ωB97X-D3(BJ) gives the gas-phase protolysis Ta(CH3)3ClI + HI → Ta(CH3)3I2 + HCl a Ta-Cl distance (reacting bond in the first reactant) of 2.32 Å, a Ta-Cl Mayer bond order (reacting bond in the first reactant) of 1.12, a Hirshfeld charge on the Ta in the first reactant of 0.65 e, a H-I distance (reacting bond in the second reactant) of 1.61 Å and a H-I Mayer bond order (reacting bond in the second reactant) of 0.99.
ωB97X-D3(BJ) gives the gas-phase insertion pathway from Ta(CH$_3$)$_3$Cl$_2$ + SiHCl to Ta(SiHCl$_2$)(CH$_3$)$_3$Cl a Ta-Cl distance (broken bond, in the product) of 4.05 Å, a Ta-Cl Mayer bond order (broken bond, in the product) of 0.02, a Ta-Si distance (new bond in the product) of 2.56 Å, a Ta-Si Mayer bond order (new bond in the product) of 0.95, a Si-Cl distance (new bond in the product) of 2.07 Å and a Si-Cl Mayer bond order (new bond in the product) of 1.12.